DFT results

| compound | space group | case | method | remark | result |
|---|---|---|---|---|---|
| NaCaLuH₆ | P-6, #174 | (0001)-plane biaxial strain: -1.5% | r²SCAN | without LO-TO splitting | highest phonon wavenumber at q = 0 (without LO–TO splitting) 1281 cm⁻¹ |
| ScZrSi₂Bi₂ | P4mm, #99 | - | PET-MAD-S 1.6 (machine-learned potential) | - | lowest optical-branch frequency at the BZ center (negative for an imaginary mode) 64.15 cm⁻¹ |
| Pb4SSe2Te | P2/m | - | HSE | - | calculated band gap 0.63 eV |
| Na₂HfCl₄Br₂ | I4/m, #87 | - | evGW0@r2SCAN | - | calculated band gap 6.83 eV |
| half-Heusler ZrCoBi | - | uniaxially strained by -2% along [110] | DSH+SOC | - | calculated band gap 0.75 eV |
| NiZn₅ | R32, #155 | - | r²SCAN | - | average DOS within approximately ±0.2 eV of the Fermi level 0.311 states/eV per atom |
| Sr2SeH2 | I4/mmm | - | BEEF-vdW | - | lowest optical-branch frequency at the BZ center (negative for an imaginary mode) 84.53 cm⁻¹ |
| Ga₄Al₂N₃As₃ | P-4m2, #115 | - | PET-OMat-S (machine-learned potential) | - | Voigt–Reuss–Hill shear modulus 53.81 GPa; Hill Young's modulus EH 135.7 GPa; stiffness matrix element C11 186.3 GPa; stiffness matrix element C12 28.36 GPa; stiffness matrix element C13 68.29 GPa; stiffness matrix element C33 149.1 GPa |